First-principles data

Within GGA-PBE, TiMoN (No. 43) (remark: doubtful: it includes the strain energy of another functional's geometry) is found to have an energy per atom referenced to the Imma atomic arrangement of -1.546 meV/atom.
MgSnO2 (Pmm2) (Pmm2 order with 75% unlike pairs) was studied in MACE-MPA-0+D3(BJ) (machine-learned potential) (remark: doubtful: it relaxed to a cell whose proportions differ from the given one's by over 8%), where its energy per atom referenced to the Imma atomic arrangement equals 12.71 meV/atom.
Within SevenNet-0 (machine-learned potential), Nb2CN (P4/mmm) is found to have an energy per atom referenced to the Imma atomic arrangement of 4.413 meV/atom.